{"compound": "orthorhombic hafnia", "space_group": "Pca2₁", "system": "defect pair of a substitutional Mg impurity at the Hf site and a substitutional Mg impurity at the Hf site, charge -1, spin 1/2, about C1 symmetry, nucleus: O with 1 O at 1.33 Å, 1 Mg at 2.06 Å and 1 Hf at 2.30 Å, with the most spin", "method": "DFT-HSE06", "remark": "this charge is never the stable one; the electron may be partly the host's own", "isotropic part of the ¹⁷O hyperfine tensor [MHz]": -44.5, "¹⁷O anisotropic hfi parameter (A∥ − a)/2 [MHz]": -87.6, "∫(ρ↑ − ρ↓) dV over the atom's Voronoi cell [electrons]": 0.499, "s-orbital spin population in the atom's PAW sphere [electrons]": 0.009, "PAW-sphere p spin population of the atom [electrons]": 0.416}
{"compound": "low quartz (silica)", "system": "defect pair of a substitutional C impurity at the Si site and the H interstitial, overall spin moment 0 μB when the defect charge is +1, 1 μB when it is 0, metastable arrangement when it is +1", "method": "HSE06 + one-dimensional multiphonon theory", "remark": "it has rearranged away from the named sites; one charge is never the lowest (negative U); one vibration describes it poorly; such values missed their lab check badly, and real capture can be far faster", "direct multiphonon hole capture cross-section at room temperature, charge state 0 [cm²]": 6.2e-22, "direct multiphonon hole capture cross-section at 150 K, charge state 0 [cm²]": 5.5e-22, "direct multiphonon hole capture cross-section at 450 K, charge state 0 [cm²]": 1.3e-21, "direct multiphonon hole capture coefficient at room temperature for the defect in charge state 0 [cm³/s]": 3.5e-15, "thermal activation energy of σ_p near 300 K, hole capture by the defect in charge state 0 [eV]": 0.03}